HSEsol run on Rh2Si3Te3 in No. 148 finished: calculated bandgap = 0.90 eV
DFT-HSE06 run on In2SnO5 in Cmcm finished: heat of formation = -1.61 eV per atom
r²SCAN with the gap of HSE06, with independent particles run on ReMn2CuSi5 in Imm2 finished: extinction coefficient k of the film at 365 nm = 1.51, Re(ñ) of the film at 365 nm = 4.51
DFT-r2SCAN run on LiZnInAsP in No. 156 finished: calculated smallest direct band-gap energy E_g,dir = 0.78 eV
DFT-r2SCAN run on LiCoO2(101) in No. 62, spin-restricted finished: ionization potential (IP) = 3.35 eV
DFT-r2SCAN run on BiSn4PTe4(10-17) in No. 160 finished: γ_surf = 0.26 J/m²
DFT-r2SCAN run on Rh2B(110) in No. 136 finished: workfunction = 4.43 eV
DFT-r2SCAN run on Be3WN4 in No. 31, temperature: 300 finished: κ_L along the highest-κ direction at 300 K (r2SCAN, BTE) = 33.02 W m⁻¹ K⁻¹, lattice contribution to the thermal conductivity at 300 K (directional average, single isotope per element, r2SCAN + BTE) = 31.58 W m⁻¹ K⁻¹, τ_4ph⁻¹/τ_tot⁻¹ for heat-carrying modes (r2SCAN-BTE, T = 300 K) = 2.7 %, phonon MFP at 50% of cumulative κ_L at 300 K from the Boltzmann transport equation with r2SCAN = 133.6 nm, lattice thermal conductivity along the a axis at 300 K from the Boltzmann transport equation with r2SCAN = 33.02 W m⁻¹ K⁻¹, b-axis lattice thermal conductivity at 300 K from the Boltzmann transport equation with r2SCAN = 26.30 W m⁻¹ K⁻¹
DFT-r2SCAN run on Ta8O(101) in No. 139 finished: γ_surf = 2.36 J/m²
r²SCAN+rVV10 run on Ag2MgTe2(11-21) in No. 164 (remark: perhaps lowered by a distortion) finished: γ_surf = 0.52 J/m²
DFT-r2SCAN run on Mg4Si6O6N6Te(111) in No. 215 (remark: perhaps lowered by a distortion) finished: γ_surf = 1.45 J/m²
DFT-r2SCAN run on Lu6SeS4 in No. 12 finished: cell volume per atom = 21.0 Å³ per atom